When Mg2Al3InO8 in Cm is calculated with LDA (remark: doubtful), the hole mass (harmonic mean over directions) is 1.810 m_e.
We ran r2SCAN on Cu1 Ge3 Ni1 O8 in Cm (remark: doubtful) and found that its hole mass (harmonic mean over directions) is 6.087 m_e.
When Cd1 Mg1 Te4 Zn2 in P-42m is calculated with r2SCAN, the hole mass (harmonic mean over directions) is 0.300 m_e.
We ran rVV10 on F8 Sn2 Zr1 in C2/m and found that its hole mass (harmonic mean over directions) is 1.045 m_e.
When Ag1 F8 Lu1 Sr2 in I4/mmm is calculated with LDA (remark: doubtful), the hole mass (harmonic mean over directions) is 6.849 m_e.
We ran r2SCAN+SOC on Hg2 Mg3 S6 Zn1 in P3m1 and found that its hole mass (harmonic mean over directions) is 0.699 m_e.
We ran PBEsol on Ba1 Cd1 Se4 Ti1 in P4/nbm and found that its hole mass (harmonic mean over directions) is 0.691 m_e, its shear modulus (Hill average) is 12.83 GPa, its Young's modulus (Hill average) is 33.32 GPa, its elastic constant C11 is 49.33 GPa and its elastic constant C12 is 15.32 GPa.
When Al4 Ga1 N5 in R-3m is calculated with r2SCAN (remark: doubtful), the hole mass (harmonic mean over directions) is 0.945 m_e.
We ran r2SCAN on Br2 I4 Li5 Na1 in Cmmm and found that its hole mass (harmonic mean over directions) is 0.961 m_e and its highest zone-centre vibration of the computed cell is 263.5 cm⁻¹.
We ran LDA on As1 Ca2 Mg1 Sb1 in Cmc2_1 and found that its hole mass (harmonic mean over directions) is 0.264 m_e.
When rock-salt BaTe in Fm-3m (at 1 GPa) is calculated with r2SCAN, the hole mass (harmonic mean over directions) is 0.415 m_e.
We ran r2SCAN-L on Ag4 Br1 Cl3 in I-42m and found that its hole mass (harmonic mean over directions) is 0.875 m_e.
When Cs1 F10 Rb3 Sb2 in Amm2 is calculated with LDA (remark: doubtful), the hole mass (harmonic mean over directions) is 7.434 m_e.
We ran r2SCAN on Sc2 Se2 Te1 in Immm and found that its hole mass (harmonic mean over directions) is 0.256 m_e.
When Ge2 Se3 Sr1 in P-3m1 is calculated with r2SCAN, the hole mass (harmonic mean over directions) is 0.286 m_e.
When K3YLu2Te6 in C2/m is calculated with r2SCAN, the hole mass (harmonic mean over directions) is 0.345 m_e, the highest zone-centre vibration of the computed cell is 164.8 cm⁻¹ and the energy of mixing from KLuTe2 and KYTe2 in the R-3m structure is 0.657 meV/atom.
We ran r2SCAN+D3(BJ) on Cd6 S5 Se1 in P31m and found that its hole mass (harmonic mean over directions) is 0.397 m_e.
We ran PBEsol on Au4 Br1 Cl1 K5 Rb1 in Imm2 (remark: doubtful: the gap is so narrow that the bands may be inverted) and found that its hole mass (harmonic mean over directions) is 0.223 m_e.
We ran r2SCAN+D3(BJ) on Ba1 O6 Pt1 S1 in P312 and found that its hole mass (harmonic mean over directions) is 3.037 m_e.
We ran r2SCAN on Li6PO5I in F-43m (remark: doubtful) and found that its hole mass (harmonic mean over directions) is 3.648 m_e.
We ran PBEsol+D3(BJ) on Au2ZnSiS4 in I-4 (remark: doubtful) and found that its hole mass (harmonic mean over directions) is 0.842 m_e.
We ran LDA on As2 Bi2 Pd4 Zr3 in I-42m and found that its hole mass (harmonic mean over directions) is 1.079 m_e and its energy of mixing from Zr3Pd4As4 and Zr3Pd4Bi4 in the I-42m structure is 41.74 meV/atom.
We ran r2SCAN+SOC on Cl4 F2 Rb2 Sn1 in C2/m (remark: doubtful) and found that its hole mass (harmonic mean over directions) is 1.628 m_e.
When Br1 Cs1 F3 O1 Ta1 in P1 is calculated with r2SCAN+D3(BJ) (remark: doubtful), the hole mass (harmonic mean over directions) is 5.226 m_e.
We ran LDA on Bi2P2Te4IBr3 in Cm and found that its hole mass (harmonic mean over directions) is 0.613 m_e.
We ran TASK on Pb4 S3 Se1 in I4/mmm and found that its hole mass (harmonic mean over directions) is 0.164 m_e.
We ran PBEsol on Al3 Ga1 Sb2 Sn1 Te1 in Cm and found that its hole mass (harmonic mean over directions) is 0.161 m_e, its highest zone-centre vibration of the computed cell is 327.5 cm⁻¹ and its energy of mixing from Ga4SnSb2Te and Al4SnSb2Te in the I-42m structure is 1.031 meV/atom.
When Ba4 Br1 I1 P2 in P2/m is calculated with PBEsol+D3 (remark: doubtful), the hole mass (harmonic mean over directions) is 1.191 m_e.
When Fr2 K6 Se1 Te3 in Fmm2 is calculated with PBEsol, the hole mass (harmonic mean over directions) is 1.594 m_e, the shear modulus (Hill average) is 3.63 GPa, the Young's modulus (Hill average) is 10.00 GPa, the Poisson's ratio (Hill average) is 0.377 and the longitudinal speed of sound in a polycrystal is 2.321 km/s.
When B1 Mg3 N3 in P4/mmm is calculated with LDA (remark: doubtful: the gap is so narrow that the bands may be inverted), the hole mass (harmonic mean over directions) is 0.747 m_e.
We ran r2SCAN+D4 on Be2 Cu1 Ga1 S4 in I-42m and found that its hole mass (harmonic mean over directions) is 0.644 m_e.
We ran TASK on SnGe2O6 in P-31m (remark: doubtful) and found that its hole mass (harmonic mean over directions) is 4.105 m_e.